Simulation summary

first transition state in the aqueous cleavage of the B-O bond of [B(OH)3-OSiH3]⁻ (a cluster model of borosilicate glass) by H3PO4, 3 further explicit waters, etchant at 1 mol/L, dissociative path; at this point: B-O breaks by ωB97M-V/SMD//B3LYP-D4 -> Wiberg bond index of the B–O bond to the leaving group 0.37, IAO charge on the central B atom 0.89 e, IAO partial charge of the leaving oxygen atom -0.81 e
first activated complex formed as HF splits the boron–oxygen bond of B(OH)2-OB(OH)2 (a cluster mimicking B2O3) in aqueous solution, 3 further explicit waters, etchant at 1 mol/L, associative path; at this point: B-F forms and H transfer by ωB97M-V/SMD//B3LYP-D4 -> Wiberg bond index of the B–O bond to the leaving group 0.86, IAO charge on the central B atom 0.94 e, IAO partial charge of the leaving oxygen atom -0.73 e, Wiberg index of the developing B···F bond 0.24
aqueous [BF(OH)2-OH]⁻, starting species, no attack yet on the dash-marked bond by ωB97M-V/SMD//B3LYP-D4 -> Wiberg bond index of the B–O bond to the leaving group 0.79, IAO charge on the central B atom 0.96 e, IAO partial charge of the leaving oxygen atom -0.85 e, HOMO energy level (E_HOMO) -10.556 eV, LUMO energy level (E_LUMO, potentially a diffuse state) 0.784 eV
first transition state in the aqueous cleavage of the B-O bond of [B(OH)F2-OSiH3]⁻ (a cluster model of borosilicate glass) by H3PO4, 3 further explicit waters, etchant at 1 mol/L, dissociative path; at this point: B-O breaks and H transfer by ωB97M-V/SMD//B3LYP-D4 -> Wiberg bond index of the B–O bond to the leaving group 0.20, IAO charge on the central B atom 1.07 e, IAO partial charge of the leaving oxygen atom -0.85 e
B2O3 cluster model B(OH)2-OB(OH)2 at the first transition state of its H3PO4-facilitated B–O hydrolysis in water, 3 further explicit waters, etchant at 1 mol/L, associative path; at this point: B-O forms by ωB97M-V/SMD//B3LYP-D4 -> Wiberg bond index of the B–O bond to the leaving group 0.86, IAO charge on the central B atom 0.95 e, IAO partial charge of the leaving oxygen atom -0.73 e, Wiberg index of the developing B···O bond 0.25
intermediate in the aqueous cleavage of the B-O bond of B(OH)F-OSi(OH)3 (a cluster model of borosilicate glass) by F⁻, 3 further explicit waters, etchant at 1 mol/L, associative path; at this point: adduct by ωB97M-V/SMD//B3LYP-D4 -> Wiberg bond index of the B–O bond to the leaving group 0.81, IAO charge on the central B atom 0.99 e, IAO partial charge of the leaving oxygen atom -0.92 e
the intermediate in the aqueous cleavage of the B-O bond of B(OH)2-OSi(OH)3 (a cluster model of borosilicate glass) by H3PO4, 3 further explicit waters, etchant at 1 mol/L, associative path; at this point: adduct by ωB97M-V/SMD//B3LYP-D4 -> Wiberg bond index of the B–O bond to the leaving group 0.80, IAO charge on the central B atom 0.88 e, IAO partial charge of the leaving oxygen atom -0.90 e
intermediate for B-O bond breaking in B2O3 wet etching by aqueous F⁻ (cluster model B(OH)2-OB(OH)2), 3 further explicit waters, etchant at 1 mol/L, associative path; at this point: adduct by ωB97M-V/SMD//B3LYP-D4 -> Wiberg bond index of the B–O bond to the leaving group 0.70, IAO charge on the central B atom 0.95 e, IAO partial charge of the leaving oxygen atom -0.77 e, Wiberg bond order of the new B–F bond 0.69
second transition state in the aqueous cleavage of the B-O bond of B(OH)2-OSi(OH)3 (a cluster model of borosilicate glass) by H2PO4⁻, 3 further explicit waters, etchant at 1 mol/L, associative path; at this point: H transfer by ωB97M-V/SMD//B3LYP-D4 -> Wiberg bond index of the B–O bond to the leaving group 0.55, IAO charge on the central B atom 0.88 e, IAO partial charge of the leaving oxygen atom -0.82 e
transition state 2 of the aqueous-phase B(OH)2-OB(OH)2 + HF reaction (B–O scission, cluster model of B2O3), 3 further explicit waters, etchant at 1 mol/L, associative path; at this point: H transfer by ωB97M-V/SMD//B3LYP-D4 -> Wiberg bond index of the B–O bond to the leaving group 0.58, IAO charge on the central B atom 0.98 e, IAO partial charge of the leaving oxygen atom -0.66 e
the second intermediate in the aqueous cleavage of the B-O bond of B(OH)2-OSi(OH)3 (a cluster model of borosilicate glass) by water (helped by acetic acid), 3 further explicit waters, etchant at 1 mol/L, associative path; at this point: adduct by ωB97M-V/SMD//B3LYP-D4 -> Wiberg bond index of the B–O bond to the leaving group 0.42, IAO charge on the central B atom 0.90 e, IAO partial charge of the leaving oxygen atom -0.80 e
third transition state in the aqueous cleavage of the B-O bond of BF2-OSi(OH)3 (a cluster model of borosilicate glass) by water (helped by H3PO4), 3 further explicit waters, etchant at 1 mol/L, associative path; at this point: B-O breaks by ωB97M-V/SMD//B3LYP-D4 -> Wiberg bond index of the B–O bond to the leaving group 0.19, IAO charge on the central B atom 1.10 e, IAO partial charge of the leaving oxygen atom -0.86 e
first transition state in the aqueous cleavage of the B-O bond of B(OH)2-OSi(OH)3 (a cluster model of borosilicate glass) by HO2⁻ (keeping its O-O bond), 3 further explicit waters, etchant at 1 mol/L, associative path; at this point: B-O forms by ωB97M-V/SMD//B3LYP-D4 -> Wiberg bond index of the B–O bond to the leaving group 0.91, IAO charge on the central B atom 0.90 e, IAO partial charge of the leaving oxygen atom -0.89 e, Wiberg index of the developing B···O bond 0.18
first intermediate in the aqueous cleavage of the B-O bond of B(OH)2-OSi(OH)3 (a cluster model of borosilicate glass) by water (helped by H3PO4), 3 further explicit waters, etchant at 1 mol/L, associative path; at this point: adduct by ωB97M-V/SMD//B3LYP-D4 -> Wiberg bond index of the B–O bond to the leaving group 0.77, IAO charge on the central B atom 0.89 e, IAO partial charge of the leaving oxygen atom -0.89 e
second transition state in the aqueous cleavage of the B-O bond of B(OH)2-OPO(OH)2 (a cluster model of borophosphosilicate glass) by HF with H3O⁺, 3 further explicit waters, etchant at 1 mol/L, its parts already together, associative path; at this point: B-O breaks by ωB97M-V/SMD//B3LYP-D4 -> Wiberg bond index of the B–O bond to the leaving group 0.28, IAO charge on the central B atom 1.01 e, IAO partial charge of the leaving oxygen atom -0.96 e
the second intermediate in the aqueous cleavage of the B-O bond of B(OH)2-OB(OH)2 (a cluster model of B2O3) by water, 3 further explicit waters, in pure water, associative path; at this point: adduct by ωB97M-V/SMD//B3LYP-D4 -> Wiberg bond index of the B–O bond to the leaving group 0.70, IAO charge on the central B atom 0.90 e, IAO partial charge of the leaving oxygen atom -0.75 e
the fourth transition state in the aqueous cleavage of the B-O bond of B(OH)F-OSi(OH)3 (a cluster model of borosilicate glass) by water, 3 further explicit waters, in pure water, associative path; at this point: B-O breaks by ωB97M-V/SMD//B3LYP-D4 -> Wiberg bond index of the B–O bond to the leaving group 0.32, IAO charge on the central B atom 0.99 e, IAO partial charge of the leaving oxygen atom -0.83 e
third transition state in the aqueous cleavage of the B-O bond of B(OH)2-OH by H2O2 (keeping its O-O bond), 3 further explicit waters, etchant at 1 mol/L, associative path; at this point: B-O breaks by ωB97M-V/SMD//B3LYP-D4 -> Wiberg bond index of the B–O bond to the leaving group 0.30, IAO charge on the central B atom 0.92 e, IAO partial charge of the leaving oxygen atom -0.69 e
first transition state in the aqueous cleavage of the B-O bond of B(OH)2-OSi(OH)3 (a cluster model of borosilicate glass) by H2SO4, 3 further explicit waters, etchant at 1 mol/L, its parts already together, associative path; at this point: B-O forms and 2 H transfers by ωB97M-V/SMD//B3LYP-D4 -> Wiberg bond index of the B–O bond to the leaving group 0.91, IAO charge on the central B atom 0.92 e, IAO partial charge of the leaving oxygen atom -0.86 e, Wiberg index of the developing B···O bond 0.33
first transition state in the aqueous cleavage of the B-O bond of B(OH)2-OSi(OH)3 (a cluster model of borosilicate glass) by HF2⁻ with NH4⁺, 3 further explicit waters, etchant at 1 mol/L, its parts already together, associative path; at this point: B-F forms by ωB97M-V/SMD//B3LYP-D4 -> Wiberg bond index of the B–O bond to the leaving group 0.90, IAO charge on the central B atom 0.92 e, IAO partial charge of the leaving oxygen atom -0.88 e, Wiberg index of the developing B···F bond 0.27
second transition state in the aqueous cleavage of the B-O bond of B(OH)2-OPO(OH)2 (a cluster model of borophosphosilicate glass) by OH⁻, 3 further explicit waters, etchant at 1 mol/L, associative path; at this point: H transfer by ωB97M-V/SMD//B3LYP-D4 -> Wiberg bond index of the B–O bond to the leaving group 0.69, IAO charge on the central B atom 0.90 e, IAO partial charge of the leaving oxygen atom -0.89 e
first transition state in the aqueous cleavage of the B-O bond of B(OH)2-OSi(OH)3 (a cluster model of borosilicate glass) by water (helped by H2PO4⁻), 3 further explicit waters, etchant at 1 mol/L, associative path; at this point: B-O forms by ωB97M-V/SMD//B3LYP-D4 -> Wiberg bond index of the B–O bond to the leaving group 0.91, IAO charge on the central B atom 0.93 e, IAO partial charge of the leaving oxygen atom -0.88 e, Wiberg index of the developing B···O bond 0.29
second transition state in the aqueous cleavage of the B-O bond of B(OH)F-OSi(OH)3 (a cluster model of borosilicate glass) by HF2⁻, 3 further explicit waters, etchant at 1 mol/L, associative path; at this point: B-O breaks and 2 H transfers by ωB97M-V/SMD//B3LYP-D4 -> Wiberg bond index of the B–O bond to the leaving group 0.21, IAO charge on the central B atom 1.07 e, IAO partial charge of the leaving oxygen atom -0.87 e
second transition state in the aqueous cleavage of the B-O bond of BF2-OSi(OH)3 (a cluster model of borosilicate glass) by acid hydrolysis with H3O⁺, 3 further explicit waters, etchant at 1 mol/L, associative path; at this point: H transfer by ωB97M-V/SMD//B3LYP-D4 -> Wiberg bond index of the B–O bond to the leaving group 0.68, IAO charge on the central B atom 1.05 e, IAO partial charge of the leaving oxygen atom -0.83 e
third transition state in the aqueous cleavage of the B-O bond of B(OH)2-OSi(OH)3 (a cluster model of borosilicate glass) by HCl, 3 further explicit waters, etchant at 1 mol/L, its parts already together, associative path; at this point: B-O breaks by ωB97M-V/SMD//B3LYP-D4 -> Wiberg bond index of the B–O bond to the leaving group 0.28, IAO charge on the central B atom 0.73 e, IAO partial charge of the leaving oxygen atom -0.84 e
first intermediate in the cleavage of the B–O bond of the B2O3 cluster model B(OH)2-OB(OH)2 by HF in aqueous solution, 3 further explicit waters, etchant at 1 mol/L, associative path; at this point: adduct by ωB97M-V/SMD//B3LYP-D4 -> Wiberg bond index of the B–O bond to the leaving group 0.75, IAO charge on the central B atom 0.95 e, IAO partial charge of the leaving oxygen atom -0.76 e, Wiberg bond order of the new B–F bond 0.68
first transition state in the aqueous cleavage of the B-O bond of B(OH)2-OSi(OH)3 (a cluster model of borosilicate glass) by OH⁻, 3 further explicit waters, etchant at 1 mol/L, associative path; at this point: B-O forms and H transfer by ωB97M-V/SMD//B3LYP-D4 -> Wiberg bond index of the B–O bond to the leaving group 0.90, IAO charge on the central B atom 0.91 e, IAO partial charge of the leaving oxygen atom -0.90 e, Wiberg index of the developing B···O bond 0.33
the third transition state in the aqueous cleavage of the B-O bond of B(OH)2-OB(OH)2 (a cluster model of B2O3) by HF, 3 further explicit waters, etchant at 1 mol/L, associative path; at this point: B-O breaks by ωB97M-V/SMD//B3LYP-D4 -> Wiberg bond index of the B–O bond to the leaving group 0.27, IAO charge on the central B atom 1.01 e, IAO partial charge of the leaving oxygen atom -0.69 e
second transition state in the aqueous cleavage of the B-O bond of B(OH)2-OSi(OH)3 (a cluster model of borosilicate glass) by OH⁻, 3 further explicit waters, etchant at 1 mol/L, associative path; at this point: B-O breaks by ωB97M-V/SMD//B3LYP-D4 -> Wiberg bond index of the B–O bond to the leaving group 0.24, IAO charge on the central B atom 0.91 e, IAO partial charge of the leaving oxygen atom -1.01 e
second intermediate in the aqueous cleavage of the B-O bond of BF2-OSi(OH)3 (a cluster model of borosilicate glass) by F⁻, 3 further explicit waters, etchant at 1 mol/L, associative path; at this point: adduct by ωB97M-V/SMD//B3LYP-D4 -> Wiberg bond index of the B–O bond to the leaving group 0.56, IAO charge on the central B atom 1.02 e, IAO partial charge of the leaving oxygen atom -0.78 e
third transition state in the aqueous cleavage of the B-O bond of B(OH)F-OSi(OH)3 (a cluster model of borosilicate glass) by HF, 3 further explicit waters, etchant at 1 mol/L, associative path; at this point: B-O breaks by ωB97M-V/SMD//B3LYP-D4 -> Wiberg bond index of the B–O bond to the leaving group 0.18, IAO charge on the central B atom 1.09 e, IAO partial charge of the leaving oxygen atom -0.88 e